Computed values

Within DFT-PBEsol, the band of the O-H stretch of hydrogen-bonded OH bonded to Hf (one mode per cell) at the reacting site before the step O-H* + O-Hf(OH)3* → (O)2Hf(OH)2* + H2O (earlier: HfCl4 binds at O-H and loses Cl as HCl, then H2O replaces the grafted group's Cl with OH, releasing HCl (three times)) on amorphous SiO2 surface model (OH coverage = 4.1 nm⁻²) (supercell cross-section 1.5 nm²) (remark: such values missed their lab check in r2SCAN+rVV10; one small patch, and a learned potential made the glass) is found to have a ν̃_harm of 3589 cm⁻¹.